AlSc2N3(001) surface [I4/mmm, no. 139], 6.5 Å film by GGA-PBEsol → ionization energy 3.02 eV
Zr2HfN4 [Imma, no. 74] by WC (remark: doubtful: it includes the strain energy of another functional's geometry) → energy relative to the composition-weighted average of Hf3N4 and Zr3N4 in their Fd-3m forms -3.875 meV atom⁻¹
InGaPSb [R3m], (11-20) surface, 6.3 Å film by PBE+D3(BJ) → ionization energy 4.85 eV
rutile ZnF2(110) surface, 10.2 Å film by PET-OMAD-S (machine-learned potential) → γ_surf 0.50 J m-2